non-crystalline InGaZnO4, Ga atom (neighbours O at 1.83, 1.83, 1.84 and 1.89 Å; nearest metal Zn at 2.94 Å; 2.18 Å from the defect) at an O vacancy (charge +2; the missing O was bonded to 3 In and 1 Ga; nearest metals Ga at 2.2 Å, In at 2.2 Å, In at 2.3 Å, In at 2.6 Å and Ga at 3.4 Å) by r2SCAN meta-GGA (remark: such values missed their lab check; a learned potential made the glass; the sign means little, as η is near 1) => ⁷¹Ga NMR quadrupolar coupling parameter C_Q -20.3 MHz, electric field gradient asymmetry parameter 0.94